orthorhombic titanium disilicide in Fddd, Cl on Si's site near Si on Ti's site, a < b < c; PBEsol (remark: not checked against measurements); formation energy relative to that of off-center Cl on Ti's site: -0.65 eV